compound & case & theory & remark & ¹⁷O quadrupolar coupling constant C_Q [MHz] & EFG asymmetry parameter η \\
\hline
amorphous InGaZnO4 quenched at 3 K/ps & O atom (neighbours Ga at 1.87 Å (which has 4 O), Zn at 2.12 Å (5 O), In at 2.19 Å (5 O), In at 2.33 Å (5 O); 2.49 Å from the defect) at interstitial H (charge -1; as H on metal; nearest metals In at 1.9 Å, In at 2.0 Å, Ga at 2.7 Å, Ga at 2.8 Å and Zn at 3.0 Å) & LAK on r²SCAN geometries & such values missed their lab check; a learned potential made the glass; usually not the lowest form at this charge; the sign means little, as η is near 1 & -3.03 & 0.99 \\